Simulation summary

Formula & System & Theory & Remark & Imaginary vibrational frequency of O in the fixed host (lowest of three modes) [cm⁻¹] & Median of the three oxygen vibration frequencies in the frozen-host approximation [cm⁻¹] & O vib. freq. (highest of 3, fixed host) [cm⁻¹] \\
\hline
one oxygen atom introduced into the amorphous Ti$_{37}$Al$_{27}$C$_{36}$ structure & in one cell, at the highest saddle of the easiest endless path, with nearby atoms Al 1.77, Al 1.78, Ti 2.12 Å away & r2SCAN meta-GGA & a learned potential made the glass & 231 & 323 & 719 \\